Calculated properties

| Compound | Space group | System | Theory | Remark | Result |
|---|---|---|---|---|---|
| unimolecular decomposition of CuClBr(g) to CuCl(g) and Br(g) | - | - | CCSD(T)//ωB97X-D3(BJ) | not checked against measurements | bond cleavage energy at 0 K 2.00 eV |
| Cr (single atom) / free-standing pristine 1L GaSe | - | - | RPBE on r2SCAN+rVV10 geometries | not checked against measurements | barrier to cross the sheet from its most stable binding site 1.05 eV |
| corundum-type Ga₂O₃ | - | Hf_Ga, +1 charge state, excluding phonon scattering by free carriers, isotropic average | r2SCAN + T-matrix and Boltzmann transport | this method missed its lab check on dopants that give free carriers; the defect's scattering is probably a little low | threshold defect concentration (10% decrease in lattice thermal conductivity κ_lat, 300 K) 5.4e+19 cm^-3 |
| low quartz (SiO₂) | - | V_Si, charge -1, spin 1/2, about C1 symmetry, nucleus: Si with 4 O at 1.61 to 1.64 Å, 3.68 Å from the atom with the most spin | DD-PBE0 on HSE06 geometries | this charge is never the stable one; the isotropic part lacks core polarization | isotropic hyperfine interaction with the ²⁹Si nucleus 0.92 MHz; anisotropic HF interaction constant b for ²⁹Si (defined by A∥ = a + 2b) 0.20 MHz |
| free-standing monolayer h-BN with a four-atom hole (one N and its three neighbours) whose 6 rim atoms are O-substituted, plus one adsorbed Cu atom | - | - | RPBE on r2SCAN+rVV10 geometries | not checked against measurements | through-sheet diffusion barrier from where the atom lands 0.72 eV |
| AlH(CH₃)₂* + ScI₃* → AlH(CH₃)₂I* + ScI₂* on Al₃Sc(111) (Al/Sc termination) | - | - | optB88-vdW//rev-vdW-DF2 | the same calculation in rev-vdW-DF2 missed its lab check; the saddle is only one stage's, and another may be higher; DFT didn't follow the whole path; the top lies below the separated reactants or products | ETS − EIS, with the reactants adsorbed separately as the initial state 0.72 eV |
| aqueous silicon–hydrogen bond oxidation in the Si(SiH₃)(SnH₃)(OH)–H cluster model of SiGeSn with HO₂⁻ as the oxidizing agent | - | reactants plus 3 explicit H2O, etchant conc. 1 M, multistep oxidative route | r2SCAN-D4/SMD//B3LYP-D4 | this method missed its lab check | ΔG‡ at 25 °C (maximum rise in G from the reactants or any prior minimum) 35.9 kJ/mol; log10(k_Eyring/s⁻¹) per bond at 25 °C with 1 mol/L etchant 6.5 |
| gaseous InF2Br | - | name: bromodifluoroindium | ωB97X-D3(BJ) | - | Hirshfeld charge on In 0.82 e; Hirshfeld charge per F atom -0.34 e; Hirshfeld charge on Br -0.14 e |
| the gas-phase reaction WF6 + Si(NH2)4 → W(NH2)F5 + SiF(NH2)3 | - | second reactant: a molecular model of an amino group; surface modeled: silicon nitride | ωB97M-V//ωB97X-D3(BJ) | not checked against measurements | ΔH of reaction at 298 K -46.3 kJ/mol; ΔGr at 1 bar and 100 °C -59.8 kJ/mol; ΔGr at 1 bar and 200 °C -63.1 kJ/mol; ΔGr at 1 bar and 300 °C -66.3 kJ/mol; ΔGr at 1 bar and 400 °C -69.5 kJ/mol |
| (111) surface of iridium with 25% of its fcc hollows occupied by oxygen in a 2×2 superstructure | - | C atom (bonded to 3 H and C; 1.8 Å above the adsorbate-free surface's top heavy atom) of intact adsorbed C2H6, adsorbate coverage of 0.98 per nm² | r2SCAN on r2SCAN+rVV10 geometries | - | Q_Bader of C (ground state) -0.03 e; atoms-in-molecules (AIM) charge on C with the core vacancy present and its charge counted -1.09 e; adsorbate Bader electron gain in the core-hole state (overstates charge transfer) 0.31 |
| SiH₃ on Cp-covered NiSi(111) (mixed Ni/Si termination, initially 1.3 Cp ligands per nm²) | - | surface cell area 1.54 nm² | r2SCAN+rVV10//rev-vdW-DF2 | the same calculation in rev-vdW-DF2 missed its lab check on clean surfaces | formation energy ΔEf with respect to gaseous SiH₄ and H₂ -0.98 eV |
| gas-phase DEA channel Rh(SiH₃)(CO) + e⁻ → Rh(SiH₃)⁻ + CO | - | - | r2SCAN-D4//ωB97X-D3(BJ) | not checked against measurements | reaction threshold energy from thermochemistry at 0 K 1.07 eV |
| bare Mo(110) | - | ordered monolayer of the thiol C12H23F3S (R-SH → RS* + ½ H2, R = 12,12,12-trifluorododecyl), 4.77 molecules per nm², 1 per cell | rev-vdW-DF2 | not checked against measurements | SAM formation energy per molecule vs the unfunctionalized surface and gas-phase precursor (negative if exothermic) -3.38 eV; area-normalized reaction energy with respect to the uncoated substrate and the vapor (negative values favorable) -16.1 eV/nm²; surface work function prior to functionalisation 4.83 eV |
| clean (0001) surface of ruthenium | - | reaction [C4H9S]* + MoCl5 → Cl* + [C4H9S]MoCl4 at a full inhibitor layer of butanethiol (bound by BuSH → C4H9S* + ½ H2; 5.7 per nm²), less one molecule per cell,, 1.57 nm² supercell | r2SCAN+rVV10 | not checked against measurements; the separated products may be too high | ΔE_rxn (separated reactants → separated products) 0.71 eV |
| In-Ga-Zn oxide (amorphous, 3:1:2 metal atomic ratio) | - | random atom, without defects | LAK ΔSCF on r2SCAN geometries | not checked against measurements; a learned potential made the glass | O 1s core-level shift (CLS) from the mean O 1s binding energy of the defect-free film, averaged over the 5 sites with 2 In and 1 Zn nearest neighbours -0.38 eV; O 1s core-level shift (CLS) from the mean O 1s binding energy of the defect-free film, averaged over the 4 sites with 2 In and 2 Zn nearest neighbours -0.12 eV; mean shift in O 1s core-electron binding energy (ΔCEBE) across the 5 sites whose first coordination shell is 3 In, measured from the O average in the defect-free film -0.40 eV; O 1s core-level shift (CLS) from the mean O 1s binding energy of the defect-free film, averaged over the 3 sites with 3 In and 1 Ga nearest neighbours -0.38 eV; O 1s core-level shift (CLS) from the mean O 1s binding energy of the defect-free film, averaged over the 11 sites with 3 In and 1 Zn nearest neighbours -0.02 eV; O 1s BE shift vs. the defect-free film's O mean (average of the 7 sites with 1 In, 1 Ga, and 1 Zn nearest neighbors) 0.10 eV |
| hydroxylated monoclinic ZrO2(-111), with 4.5 bridging OH per nm² | - | C atom (in C2H3O2; bonded to 2 O and C) of reacted acetic acid (split into C2H3O2 (on Zr) and H (on O)), coverage 0.75 per nm² | r2SCAN ΔSCF on r2SCAN+rVV10 geometries | not checked against measurements; other products may be lower; less sure, as electrons probably drifted into a level that the hole pulls down | chemical shift ΔEb of the carbon 1s binding energy relative to carbon bonded to 2 oxygen atoms and to carbon in AcOH vapour -1.80 eV; relaxation contribution to the C 1s chemical shift, referenced to carbon bonded to 2 O and one C in the free AcOH molecule -1.86 eV |
| 4H-SiC | P63mc | As on Si's site next to interstitial C, 4H polytype, charge 0, spin 1/2, on the hexagonal site of Si, about Cs symmetry, nucleus: C with 4 Si at 1.85 to 1.89 Å, 3.72 Å from the atom with the most spin, mean of 2 alike | r2SCAN on HSE06 geometries | in a test radical the isotropic part was over 25% off the all-electron value | A_iso(¹³C) 26.3 MHz; ¹³C anisotropic hyperfine parameter b (A∥ = a + 2b) 2.35 MHz |
| Ge(110) covered with hydrogen except at the reacting site | - | band of the bend of GeH bonded to three Ge (6 modes per cell) at the reacting site after the step H2S(g) → SH* + H* (at two bonded surface atoms (bare Ge and bare Ge)), cell area 1.4 nm² | PBEsol | not checked against measurements; the product may have lower forms | IIR per cell (E ⊥ surface) 3.2 km/mol |
| cassiterite (SnO₂) | - | Cu_Sn, most stable configuration of each charge state | HSEsol | the supercell may bias an open shell's anisotropy; not checked against measurements | slope of defect formation energy vs. (001) biaxial tensile strain, charge state -1, Fermi level at VBM 56 meV/%; linear coefficient of E_f(ε) for uniaxial stress in the [100] direction, ε > 0 in tension, charge state -1, εF at the VBM 11 meV/% |
| Si₄₆N₃₂C₂₆H₂₈ model of a-SiCN:H at 21 at% H | - | one He atom, energetically preferred site in one glass model, centered 2.37 Å from the nearest atom of the unperturbed network, closest approach He–H at 2.39 Å | rev-vdW-DF2 on r2SCAN+rVV10 geometries | not checked against measurements; the glass is a bond-switching model | solution energy (relative to the free gas, negative if bound) -0.01 eV |
| polar orthorhombic HfO₂ with Ce substituting for 6.25% of the cations | - | zero pressure, single Hf₃₀Ce₂O₆₄ SQS realization, uniform (no nucleation or domain walls) switching via Pbcm with through-plane O displacement past the cations | LDA | the same calculation in r2SCAN+rVV10 missed its lab check; real films switch at far lower fields | Ec,int from the path's maximum slope, forward direction 19.5 MV/cm; intrinsic coercive field for backward switching, from the steepest slope of the energy path 19.9 MV/cm |
| amorphous InGaZnO4 of low density (4.75 g/cm³) | - | Zn atom (bonded to 4 O; 3.86 Å from the defect) at interstitial H (charge -1; as a hydroxyl; nearest metals Zn at 2.5 Å, In at 2.9 Å, Ga at 3.3 Å, Ga at 3.4 Å and Zn at 3.6 Å) | r2SCAN | such values missed their lab check; a learned potential made the glass; it may ionize in a larger cell; metals trap two of the electrons, and in HSE06 such forms are almost never as stable as charge +1 | ⁶⁷Zn quadrupolar coupling constant C_Q 10.4 MHz; ηQ 0.58 |
| gas-phase formation of MoCl₄I and AlClI₂ from MoCl₅ and AlI₃ via ligand exchange | - | - | ωB97X-D3(BJ) | - | ΔS_rxn at 298 K and 1 bar 11.2 J/(mol K); zero-point energy correction to the reaction enthalpy -0.5 kJ/mol |
| isolated Li⁰–Mo⁰ atom pair | - | collision: head-on, energy: CM frame, electronic state: lowest found | scalar-relativistic ωB97M-V | not checked against measurements | minimum interatomic separation R_min in a collision at 1 eV 1.818 Å; minimum interatomic separation R_min in a collision at 3 eV 1.604 Å; minimum interatomic separation R_min in a collision at 10 eV 1.233 Å; minimum interatomic separation R_min in a collision at 30 eV 0.975 Å; minimum interatomic separation R_min in a collision at 100 eV 0.711 Å; minimum interatomic separation R_min in a collision at 300 eV 0.501 Å |